Simulation summary

Calculations on ordered Sc$_{0.5}$Al$_{0.5}$N (#26) (-0.75% uniaxial strain along [010]) with DD-r2SCANH yield a calculated bandgap energy of 3.44 eV. Calculations on ordered KLiSe$_{0.5}$S$_{0.5}$ (#74) with LAK yield a calculated bandgap energy of 3.79 eV. With PBEsol, we obtain for ordered Mg$_{0.5}$Zn$_{0.5}$O (#164) a calculated bandgap energy of 1.87 eV. Experimentally, Mg0.5Zn0.5O (alloy) has a band gap of 4.5 eV (film, metastable solid solution). Calculations on Ba2AuSb (Fm-3m) with HSE06 yield a calculated bandgap energy of 0.99 eV.